Computed values

wurtzite gallium nitride, Mn–Li defect pair (Mn$_{\mathrm{Ga}}$–Li$_{\mathrm{Ga}}$), charge -2, spin 2, about Cs symmetry, nucleus: Ga with 4 N at 1.89 to 1.96 Å, 3.15 Å from the atom with the most spin, mean of 2 alike; HSE06; quadrupole coupling eQVzz/h of ⁶⁹Ga -15.7 MHz; field-gradient asymmetry η 0.09; net spin on the atom (in its Voronoi cell) 0.015 electrons; net s spin on the atom (in its PAW sphere) 0.007 electrons; net p spin on the atom (in its PAW sphere) 0.012 electrons
beta-gallium(III) oxide, Li–Fe defect pair (Li$_{\mathrm{i}}$–Fe$_{\mathrm{Ga}}$), charge +1, spin 5/2, on the Ga site with 6 O at a mean 2.00 Å, about C1 symmetry, nucleus: Ga with 4 O at 1.83 to 1.86 Å, 3.3 Å from the atom with the most spin; DD-PBE0 on HSE06 geometries; quadrupole coupling eQVzz/h of ⁶⁹Ga 13.3 MHz; net spin on the atom (in its Voronoi cell) 0.006 electrons